Calculated properties

Formula, Symmetry, Theory, Result
C1 Ru3 Zr1, Pm-3m, MACE-MPA-0 (machine-learned potential), average volume per atom 13.8 Å^3/atom
Hf1 Lu2 O5, C2/c, HSE06, density ρ 9.252 g/cm³; mean distance to the closest neighbouring atom 2.096 Å; lattice parameter along the a axis 11.46 Å; unit cell dimension b 5.453 Å; c-axis lattice parameter 7.574 Å; angle between the a and c axes of the conventional cell 112.7 °